DFT results

TiNi14Sb in P4/mmm | r²SCAN+SOC | magnetic anisotropy constant K 0.24 MJ/m³ | magnetic anisotropy energy (MAE) 0.022 meV per magnetic atom | μ₀H_K 1.4 T | dimensionless magnetic hardness (κ) 1.27 | theoretical (BH)_max 37 kJ/m³
Y4Mg3Co in P4/mmm | r²SCAN+SOC | magnetic anisotropy constant K -0.014 MJ/m³ | magnetic anisotropy energy (MAE) -0.018 meV per magnetic atom
Ta2CrCo3 in R-3m | r²SCAN+SOC | magnetic anisotropy constant K -4.68 MJ/m³ | magnetic anisotropy energy (MAE) -0.57 meV per magnetic atom
MnCu5Zn6 in Immm | r²SCAN+SOC | magnetic anisotropy constant K 0.020 MJ/m³ | magnetic anisotropy energy (MAE) 0.019 meV per magnetic atom | μ₀H_K 0.17 T | dimensionless magnetic hardness (κ) 0.54
TaMnPt2 in P4/mmm | r²SCAN+SOC | magnetic anisotropy constant K -0.81 MJ/m³ | magnetic anisotropy energy (MAE) -0.30 meV per magnetic atom
BaFe(BO3)2 in P-1 | r²SCAN+SOC | magnetic anisotropy constant K 1.06 MJ/m³
Y2Fe14B in P42/mnm | r²SCAN+SOC | magnetic anisotropy constant K 0.12 MJ/m³ | magnetic anisotropy energy (MAE) 0.012 meV per magnetic atom | μ₀H_K 0.17 T | dimensionless magnetic hardness (κ) 0.23 | theoretical (BH)_max 210 kJ/m³; vs experiment: magnetic anisotropy constant = 1.1 MJ/m³ (tetragonal)
HfTaFe in I4mm | r²SCAN+SOC | magnetic anisotropy constant K -2.48 MJ/m³ | magnetic anisotropy energy (MAE) -0.77 meV per magnetic atom
MnNiPd2 in I4/mmm | r²SCAN+SOC | magnetic anisotropy constant K 2.54 MJ/m³ | magnetic anisotropy energy (MAE) 0.44 meV per magnetic atom
TaCo5 in Cmmm | r²SCAN+SOC | magnetic anisotropy constant K 0.40 MJ/m³ | magnetic anisotropy energy (MAE) 0.035 meV per magnetic atom | μ₀H_K 0.93 T | dimensionless magnetic hardness (κ) 0.66 | theoretical (BH)_max 232 kJ/m³
FeNi2CuN in P4/mmm | r²SCAN+SOC | magnetic anisotropy constant K 0.13 MJ/m³ | magnetic anisotropy energy (MAE) 0.043 meV per magnetic atom
MnC4H4O4·4H2O in P-1 | r²SCAN+SOC | magnetic anisotropy constant K 0.0088 MJ/m³ | magnetic anisotropy energy (MAE) 0.011 meV per magnetic atom
PbV2Cl6 in P-31m | r²SCAN+SOC | magnetic anisotropy constant K -0.0044 MJ/m³ | magnetic anisotropy energy (MAE) -0.0030 meV per magnetic atom
Na2LiVCl6 in R3 | r²SCAN+SOC | magnetic anisotropy constant K -0.12 MJ/m³ | magnetic anisotropy energy (MAE) -0.17 meV per magnetic atom
V5Mn4Co in P4/mmm | r²SCAN+SOC | magnetic anisotropy constant K -0.32 MJ/m³ | magnetic anisotropy energy (MAE) -0.026 meV per magnetic atom
FeAu4 in I4/m | r²SCAN+SOC | magnetic anisotropy constant K 0.87 MJ/m³ | magnetic anisotropy energy (MAE) 0.45 meV per magnetic atom
Fe3Zn5 in Cmmm | r²SCAN+SOC | magnetic anisotropy constant K 0.31 MJ/m³ | magnetic anisotropy energy (MAE) 0.067 meV per magnetic atom | μ₀H_K 0.96 T | dimensionless magnetic hardness (κ) 0.76 | theoretical (BH)_max 135 kJ/m³
MnRh2 in Pnma | r²SCAN+SOC | magnetic anisotropy constant K 1.77 MJ/m³ | magnetic anisotropy energy (MAE) 0.45 meV per magnetic atom
YFe6Co6 in Immm | r²SCAN+SOC | magnetic anisotropy constant K 0.038 MJ/m³ | magnetic anisotropy energy (MAE) 0.0032 meV per magnetic atom
Mg2FeAsO6 in R3 | r²SCAN+SOC | magnetic anisotropy constant K 0.026 MJ/m³ | magnetic anisotropy energy (MAE) 0.016 meV per magnetic atom
VRhPt4 in Cmc21 | r²SCAN+SOC | magnetic anisotropy constant K 0.061 MJ/m³ | magnetic anisotropy energy (MAE) 0.033 meV per magnetic atom
Fe2NiGe2 in Pmma | r²SCAN+SOC | magnetic anisotropy constant K 0.38 MJ/m³ | magnetic anisotropy energy (MAE) 0.078 meV per magnetic atom
Y3MnAu5 in R-3 | r²SCAN+SOC | magnetic anisotropy constant K 0.44 MJ/m³ | magnetic anisotropy energy (MAE) 0.52 meV per magnetic atom
Mn2Pd6B in P4/mmm | r²SCAN+SOC | magnetic anisotropy constant K 0.0031 MJ/m³ | magnetic anisotropy energy (MAE) 0.0013 meV per magnetic atom
LiBi2MnO6 in R3 | r²SCAN+SOC | magnetic anisotropy constant K -1.58 MJ/m³ | magnetic anisotropy energy (MAE) -1.2 meV per magnetic atom
MnCl2·H2O in Pnma | r²SCAN+SOC | magnetic anisotropy constant K 0.0082 MJ/m³ | magnetic anisotropy energy (MAE) 0.0048 meV per magnetic atom
MnAu4Zn2 in I4/mmm | r²SCAN+SOC | magnetic anisotropy constant K -1.04 MJ/m³ | magnetic anisotropy energy (MAE) -0.79 meV per magnetic atom
CuTiTe2 in P21/m | r²SCAN+SOC | magnetic anisotropy constant K 0.013 MJ/m³ | magnetic anisotropy energy (MAE) 0.0078 meV per magnetic atom
Ta2Co3Zn2 in R-3m | r²SCAN+SOC | magnetic anisotropy constant K 1.57 MJ/m³ | magnetic anisotropy energy (MAE) 0.96 meV per magnetic atom
VNi4Ge in C2/m | r²SCAN+SOC | magnetic anisotropy constant K 0.18 MJ/m³ | magnetic anisotropy energy (MAE) 0.075 meV per magnetic atom
Fe4Rh3Pd2 in C2/m | r²SCAN+SOC | magnetic anisotropy constant K 0.11 MJ/m³ | magnetic anisotropy energy (MAE) 0.020 meV per magnetic atom | μ₀H_K 0.17 T | dimensionless magnetic hardness (κ) 0.24 | theoretical (BH)_max 188 kJ/m³
Ni7Sn in P-6m2 | r²SCAN+SOC | magnetic anisotropy constant K 0.54 MJ/m³ | magnetic anisotropy energy (MAE) 0.045 meV per magnetic atom | μ₀H_K 2.9 T | dimensionless magnetic hardness (κ) 1.75 | theoretical (BH)_max 44 kJ/m³